First-principles data

r2SCAN predicts that Ag1 F2 H4 Sb1 [I4/mmm] (remark: doubtful: the cell and its end members may not have kept one structure) has an E_mix (ref. AgSbF6 and AgSbH6, both Fm-3m) of -3.505 meV/atom. HSE06 gives Ag1 F1 H5 Sb1 [I4mm] (remark: doubtful: it includes the strain energy of another functional's geometry) an E_mix (ref. AgSbF6 and AgSbH6, both Fm-3m) of -16.60 meV/atom.